First-principles data

Crystal	Symmetry	Theory	Remark	Result
Zn<sub>5</sub>Ga<sub>4</sub>Al<sub>2</sub>	C2/m, #12	r2SCAN	-	interband ε2 (3 eV) 11; interband ε2 (5 eV) 2.1
DyCo(CN)6	P63/mmc	r²SCAN shifted to the HSE06 gap	4f levels left out	onset of direct absorption at 1 per μm 6.39 eV; calculated onset above band gap 0.29 eV; onset of direct absorption at 10 per μm 6.56 eV; direct absorption at 589 nm 0.00 per μm; efficiency of an ideal solar cell 0.5 μm thick by direct absorption 0.0 %
PbBi<sub>4</sub>S<sub>7</sub>	Cm, #8	HSE06	-	calculated least direct gap 1.49 eV; calculated band gap with spin-orbit coupling 0.76 eV; calculated least direct gap with spin-orbit coupling 0.83 eV
Fe<sub>5</sub>Ge	P-3m1, #164	r2SCAN	-	wavelength (dip in reflectance) 420 nm; reflectance (dip in reflectance) 47 %
SnTaNbO<sub>6</sub>	P-31c, #163	r2SCAN	-	elastic constant (C11) 241 GPa; elastic constant (C12) 125 GPa; elastic constant (C13) 54.0 GPa; elastic constant (C33) 95.8 GPa; elastic constant (C44) 32.0 GPa; elastic constant (C15) 10.8 GPa
Ba<sub>2</sub>Cu<sub>3</sub>Zn	Fmmm, #69	r2SCAN	-	colour CIELAB (L*) 80; colour CIELAB (a*) 1; colour CIELAB (b*) 8; colour CIELAB (C*) 8
K3NpF6	P21/c	r²SCAN shifted to the HSE06 gap	-	refractive index at 589 nm (along b) 1.45; refractive index at 589 nm (at 15° from c) 1.45; refractive index at 589 nm (at 48° from a) 1.48
KFePdO<sub>4</sub>	P2/m, #10	r²SCAN+U	-	volume 14.2 Å³/atom
KLi<sub>3</sub>PbO<sub>4</sub>	P-1, #2	r2SCAN	-	mean Bader basin volume (K) 17.9 Å³; mean Bader basin volume (Li) 3.0 Å³; mean Bader basin volume (Pb) 16.3 Å³; mean Bader basin volume (O) 16.8 Å³
Cs<sub>2</sub>KGaAs<sub>2</sub>	Ibam, #72	r²SCAN+rVV10	-	electrons per atom (filled shells, Ga 4p) 1.9; electrons per atom (filled shells, As 4s) 1.6; band centre from the valence band top (filled shells, As 4s) -9.50 eV; electrons per atom (filled shells, As 4p) 4.3; band centre from the valence band top (filled shells, As 4p) -1.26 eV
Rb<sub>2</sub>Li<sub>2</sub>CeO<sub>4</sub>	C2/m, #12	HSE06	-	calculated least direct gap 4.29 eV; calculated band gap with spin-orbit coupling 4.19 eV
C<sub>5</sub>H<sub>9</sub>N<sub>3</sub>	P2<sub>1</sub>/c, #14	r²SCAN+rVV10 shifted to the HSE06 gap	-	refractive index at long wavelengths 1.70; electronic permittivity 2.90; refractive index at 589 nm 1.72; birefringence at long wavelengths 0.160; birefringence at 589 nm 0.171; Abbe number 49
CsMgSb	P4/nmm, #129	r²SCAN+rVV10 shifted to the HSE06 gap	-	calculated onset above band gap 0.64 eV; onset of direct absorption at 10 per μm 2.66 eV; direct absorption at 589 nm 1.6 per μm; efficiency of an ideal solar cell 0.5 μm thick by direct absorption 17.2 %
Ti3Ir2Cu	Cmmm	r2SCAN	-	interband ε2 (0.5 eV) 45; interband ε2 (0.75 eV) 40; interband ε2 (1 eV) 39; interband ε2 (1.25 eV) 40; interband ε2 (1.5 eV) 33; interband ε2 (2 eV) 20
KNiRuBr6	P312	HSE06	-	sizes of the largest moments within atomic spheres (Ni) 1.65 μB; sizes of the largest moments within atomic spheres (Ru) 0.78 μB
Ca<sub>3</sub>Rh<sub>3</sub>Si<sub>2</sub>	Pnma, #62	r2SCAN	-	mean Bader charge (Ca) 1.35 e; mean Bader charge (Rh) -1.49 e; mean Bader charge (Si) 0.21 e